First-principles data

r2SCAN run on stack of monoclinic HfO2(001) between Ti3AlC(001) electrodes, at interface 2 (remark: one small model of the interface) finished: area-normalized count of Ti–O bonds linking electrode and oxide = 6.0 per nm², mean Ti–O bond distance between electrode and oxide = 2.11 Å
r2SCAN run on stack of orthorhombic Hf0.5Zr0.5O2 between TiN(111) electrodes with 5.6 more O per nm², at interface 2 (remark: one small model of the interface) finished: area-normalized count of Ti–O bonds linking electrode and oxide = 37.0 per nm², mean Ti–O bond distance between electrode and oxide = 2.18 Å